Computed values

| Compound | Space group | System | Functional | Remark | Near-Fermi-level density of states (DOS, window half-width ≈ 0.2 eV) [states/eV per atom] |
|---|---|---|---|---|---|
| CoMo<sub>4</sub>Ta<sub>5</sub>(110) surface | P4/mmm | thickness t = 4.5 Å | r2SCAN | doubtful | 1.180 |